compound; symmetry; system; functional; result
orthorhombic Al3NiRu2; No. 47; +2.25% strain applied along the [100] axis; DFT (PBE); "longest distance from Ru to its first shell of neighbours 3.101 Å; mean transverse strain -0.618 %"
orthorhombic AlRu5Ta2Ti2; No. 38; -2% strain applied along the [001] axis; r2SCAN meta-GGA; "longest distance from Ru to its first shell of neighbours 3.121 Å; mean transverse strain 0.637 %"
marcasite-type ruthenium diantimonide; -; (100) biaxial strain, ε = +1.5%; DFT (PBEsol); "longest distance from Ru to its first shell of neighbours 2.655 Å; strain normal to the (100) plane -1.061 %"
orthorhombic RuS4Ti; No. 65; external pressure of 5 GPa; DFT (PBEsol); "longest distance from Ru to its first shell of neighbours 2.311 Å; change in volume -3.835 %"
orthorhombic Ba2F3N3Ru2; No. 42; -1.6% strain applied along the [100] axis; DFT (PBE); "longest distance from Ru to its first shell of neighbours 1.865 Å; mean transverse strain 0.701 %"
RuNiSi2; P21; -1% uniaxial strain along [001]; DFT (PBEsol); "longest distance from Ru to its first shell of neighbours 2.903 Å; mean transverse strain 0.323 %"
monoclinic Mo3P2Ru3; No. 6; external pressure of 2 GPa; DFT (PBEsol); "longest distance from Ru to its first shell of neighbours 2.954 Å; change in volume -0.801 %"
orthorhombic NbO4Ru; No. 65; (100) biaxial strain, ε = +0.8%; DFT (PBEsol); "longest distance from Ru to its first shell of neighbours 2.029 Å; strain normal to the (100) plane -0.470 %"